First-principles data

Crystal & Space group & System & Theory & Remark & Result \\
\hline
step AlCl3* → AlCl2* + Cl* on Cl-precovered RhAl(110) (Al/Rh termination, 5.9 Cl nm⁻²) & - & 1.01 nm² surface supercell & harmonic transition-state theory on r2SCAN+rVV10//rev-vdW-DF2 & the same calculation in rev-vdW-DF2 missed its lab check on clean surfaces' barriers; an adsorbed state may be short-lived; the saddle has no imaginary mode on a rigid slab; the layer rearranges into a higher form than its reference, and a lower one may exist; may be too fast, as any rise to the separated fragments isn't counted & log10 of the rate constant of the forward reaction in s⁻¹ at 200 °C 6.9; log10 of the rate constant of the forward reaction in s⁻¹ at 300 °C 7.9; log10 of the rate constant of the forward reaction in s⁻¹ at 400 °C 8.7 \\
wurtzite AlN & P63mc & Be on Al's site next to C on N's site, charge +1, spin 1/2, about Cs symmetry, nucleus: N with 4 Al at 1.85 to 1.91 Å, 3.16 Å from the atom with the most spin, mean of 2 alike & r2SCAN on HSE06 geometries & this charge is never the stable one; in a test radical the isotropic part was over 25% off the all-electron value & ¹⁴N isotropic hyperfine coupling constant 7.03 MHz; ¹⁴N dipolar HFCC A$_{dip}$ (A∥ = A$_{iso}$ + 2A_dip) 2.21 MHz \\